| Formula | Theory | Dominant facet fraction [%] |
|---|---|---|
| Ir3Ti (AuCu3 prototype, titanium richness 0.2) | PBE surface energies in the Wulff construction | 56.2 |